Calculated properties

Q: What does HISS give for the (001) surface of Y4CuIn (P21/m) (8.4 Å film)?
A: The work function is 3.76 eV.